Computed values

Within r²SCAN+rVV10, monoclinic Bi2InS4I [C2/m, monoclinic] is found to have an electron effective mass of 0.36 m_0. Within r²SCAN, monoclinic LaHgO2Br [P21/m, monoclinic] is found to have an electron effective mass of 0.54 m_0. Cs2AsH [Cmcm] was studied in r²SCAN+rVV10, where its electron effective mass equals 0.34 m_0. monoclinic AgCuTiTe3 [C2/m, monoclinic] was studied in r²SCAN+rVV10, where its electron effective mass equals 1.10 m_0. Within r²SCAN, trigonal Na14Zn2S9 [P-3, trigonal] is found to have an electron effective mass of 0.31 m_0. tetragonal Rb2SrOs2O7 [I4/mmm, tetragonal] was studied in r²SCAN, where its electron effective mass equals 0.87 m_0. trigonal CsTlTiBr6 [P312, trigonal] was studied in r²SCAN+rVV10, where its electron effective mass equals 15.00 m_0. Within r²SCAN+rVV10, C6H5O3N [P21/m] is found to have an electron effective mass of 2.30 m_0. Within r²SCAN, orthorhombic La2BiF11 [Ibam, orthorhombic] is found to have an electron effective mass of 1.20 m_0. Within r²SCAN+rVV10, CsH2ICl8 [P-1] is found to have an electron effective mass of 1.70 m_0. orthorhombic CaSc2S4 [Cmcm, orthorhombic] was studied in r²SCAN, where its electron effective mass equals 0.65 m_0. orthorhombic Rb3Y2(BO3)3 [Pna21, orthorhombic] was studied in r²SCAN, where its electron effective mass equals 0.52 m_0. monoclinic Rb2KYCl6 [P21/c, monoclinic] was studied in r²SCAN+rVV10, where its electron effective mass equals 7.60 m_0. Within r²SCAN+rVV10, triclinic YVSeS3 [P-1, triclinic] is found to have an electron effective mass of 2.40 m_0. triclinic magnesium pyroborate was studied in r²SCAN, where its electron effective mass equals 0.49 m_0. BaTmAgSe3 [Cmcm] was studied in r²SCAN+rVV10, where its electron effective mass equals 0.63 m_0. C16H12K2O6 [P21/c] was studied in r²SCAN+rVV10, where its electron effective mass equals 6.30 m_0. tetragonal yttrium oxytelluride [I4/mmm, tetragonal] was studied in r²SCAN, where its electron effective mass equals 1.60 m_0. trigonal AcZnSnH [P3m1, trigonal] was studied in r²SCAN, where its electron effective mass equals 0.44 m_0. monoclinic Ti9SnO20 [C2/m, monoclinic] was studied in r²SCAN, where its electron effective mass equals 2.10 m_0. Within r²SCAN, monoclinic K2Ca3Si3O10 [C2/c, monoclinic] is found to have an electron effective mass of 0.47 m_0. rhombohedral SrAc2HfO6 [R3, rhombohedral] was studied in r²SCAN, where its electron effective mass equals 0.41 m_0. Within r²SCAN+rVV10, C13H9BrO [P-1] is found to have an electron effective mass of 22.00 m_0. Within r²SCAN, monoclinic RbNaMgO2 [C2/c, monoclinic] is found to have an electron effective mass of 0.38 m_0. orthorhombic Rb2PdIBr3 [Amm2, orthorhombic] was studied in r²SCAN+rVV10, where its electron effective mass equals 0.78 m_0. monoclinic potassium hexaiodorhenate [P21/c, monoclinic] was studied in r²SCAN+rVV10, where its electron effective mass equals 1.60 m_0. monoclinic C2H6ONCl [P21/m, monoclinic] was studied in r²SCAN+rVV10, where its electron effective mass equals 3.10 m_0. rhombohedral HgUBr3 [R-3, rhombohedral] was studied in r²SCAN+rVV10, where its electron effective mass equals 12.00 m_0. Within r²SCAN+rVV10, monoclinic C6H24Br2N4O2 [P21/c, monoclinic] is found to have an electron effective mass of 0.96 m_0. Within r²SCAN, tetragonal In2IrO6 [P42/mnm, tetragonal] is found to have an electron effective mass of 2.90 m_0. Na2PtS3 [C2/m] was studied in r²SCAN, where its electron effective mass equals 0.98 m_0. Within r²SCAN+rVV10, monoclinic CsLiZn2Cl6 [C2/c, monoclinic] is found to have an electron effective mass of 0.53 m_0.